According to DFT (PBE), ScLiK₂F₆ (Fm3̄m, cubic) has a theoretical density of 2.86 g/cc, an energy relative to competing phases of -1 meV/atom and a cohesive energy E_c of 4.78 eV per atom.
At the r2SCAN+U level, MnNi₄O₅ (R3̄m, rhombohedral) shows a cell volume per atom of 9.5 Å^3/atom.
According to r2SCAN+rVV10, CuGaSnSe4 (I-4) has a shear modulus G of 23.7 GPa and a Young's modulus of 60 GPa.
According to r2SCAN+rVV10, PtK₂Se₆ (C2/c, monoclinic) (NM calculation) has a calculated minimum direct energy gap of 1.30 eV.
According to r2SCAN+U, PdFeTeO₆ (P312, trigonal) has an enthalpy of formation of -1.08 eV per atom.
At the r2SCAN+rVV10 level, GaAgCs₂Br₆ (P2₁/m, monoclinic) shows a net magnetic moment μ of 0.00 μ_B/atom.
At the r2SCAN meta-GGA level, GaCuKO₃ (C2/c, monoclinic) shows a theoretical density of 4.52 g/cc and a cohesive energy E_c of 4.09 eV per atom.
At the r2SCAN meta-GGA level, BaSnWO6 (P6322) shows a cell volume per atom of 15.7 Å^3/atom.
At the r2SCAN meta-GGA level, W₂ScCuO₈ (P1, triclinic) shows an enthalpy of formation of -2.41 eV per atom.
At the r2SCAN meta-GGA level, Au₂CaSrGe₂ (P6̄m2, hexagonal) shows a cell volume per atom of 22.6 Å^3/atom.
At the r2SCAN+U level, WTaMnO₆ (P4₂nm, tetragonal) shows an enthalpy of formation of -2.56 eV per atom.
According to r2SCAN meta-GGA, AlScGe (Cmcm, orthorhombic) has a bulk modulus of 96 GPa.
According to r2SCAN+D4, BiSbF₈ (P2₁/m, monoclinic) has an enthalpy of formation of -2.54 eV per atom.
According to r2SCAN meta-GGA, Li2BeSiO4 (Pmn21) has a theoretical density of 2.74 g/cc and a cohesive energy E_c of 5.67 eV per atom. Experiment gives Li2BeSiO4 (liberite, Pc) a density of 2.69 g/cm³ (from X-ray cell).
At the DFT (PBE) level, Ir₈Lu (I4/mmm, tetragonal) shows a shear modulus G of 153.3 GPa and a Young's modulus of 387 GPa.
According to DFT (PBE), PdCl₂ (R3m, rhombohedral) has a calculated minimum direct energy gap of 1.41 eV.